Computed values

r²SCAN on HSE06 geometries run on h-boron nitride [P6₃/mmc, no. 194], complex formed by a N antisite on the B site and a B-site vacancy (NB–VB), at the measured lattice, charge -2, spin 1/2, about C1 symmetry, nucleus: B with 3 N at 1.43 to 1.47 Å, 2.46 Å from the atom with the most spin finished: C_Q(¹¹B) = 3.49 MHz, spin-up minus spin-down electron count in the atom's Voronoi cell = 0.006 electrons